Computed values

Q: What does r²SCAN give for Fe4Co5Ge2 (space group P-4m2)?
A: The atomic volume is 12.1 Å3/atom.

Q: What does SCAN give for beta-silicon triboride?
A: The atomic volume is 10.1 Å3/atom.

Q: What does r²SCAN give for Y3Pd2 (space group R-3)?
A: The atomic volume is 24.5 Å3/atom.

Q: What does r2SCAN+U+rVV10 give for Mo2Re2O13 (space group Cmc21)?
A: The atomic volume is 13.0 Å3/atom.

Q: What does r2SCAN+U give for NaFe16Ge7O32 (space group R3m)?
A: The atomic volume is 10.9 Å3/atom.

Task: estimate the r²SCAN result for Cd3Zn7Al4Se15 (space group P1).
Answer: atomic volume 24.7 Å3/atom

Q: What does r²SCAN give for ThMgAsN (space group P4/nmm)?
A: The atomic volume is 20.2 Å3/atom.

Task: estimate the r2SCAN+D4 result for CuScHf3Ge4Se12 (space group R3m).
Answer: atomic volume 24.5 Å3/atom

Q: What does r²SCAN give for Cu2Cd4ZnInS8 (space group P-42m)?
A: The atomic volume is 22.5 Å3/atom.

Task: estimate the r²SCAN result for Al2SnO5 (space group Cmcm).
Answer: atomic volume 10.9 Å3/atom

Task: estimate the r2SCAN+rVV10 result for Sc2Hf5Tl2Al2C4 (space group P-3m1).
Answer: atomic volume 16.9 Å3/atom

Q: What does r²SCAN give for Zn15PdTe15 (space group Pmn21)?
A: The atomic volume is 28.0 Å3/atom.

Q: What does r²SCAN give for Cs10LaIr9O30 (space group R-3m)?
A: The atomic volume is 17.8 Å3/atom.

Q: What does r2SCAN+rVV10 give for Y6Zr3N8F2 (space group R-3m)?
A: The atomic volume is 13.7 Å3/atom.

Task: estimate the r2SCAN+U result for CuMn2AlO6 (space group C2/c).
Answer: atomic volume 10.7 Å3/atom

Q: What does r2SCAN+rVV10 give for K12Zn6OTe11 (space group Cm)?
A: The atomic volume is 33.3 Å3/atom.